First-principles data

r2SCAN+rVV10 run on Si(100)-(2×1), with one H on each dimer atom, band of the N-C stretch of CH2 bonded to C and N (mixed with the N-C stretch of CH3 bonded to N; skeletal bend at Si bonded to N and three Si; one mode per cell) at the reacting site after the step Si-H* + Hf(NEtMe)4 → Si-NEtMe* + HfH(NEtMe)3, 1.2 nm² cell (remark: the product may have lower forms) finished: harmonic normal-mode frequency = 1179 1/cm, harmonic wavenumber ν̃ of the deuterated analogue (D instead of H) = 1173 1/cm
r2SCAN+rVV10 run on hydroxylated α-cristobalite SiO2(101) (single silanols, 4.9 OH/nm²), band of the torsion of OH bonded to Si (one mode per cell) at the reacting site after the step O-H* + HfBr4 → O-HfBr3* + HBr, 1.6 nm² supercell (remark: such values missed their lab check in r2SCAN+rVV10; the product may have lower forms) finished: harmonic normal-mode frequency = 491 1/cm, harmonic wavenumber ν̃ of the deuterated analogue (D instead of H) = 353 1/cm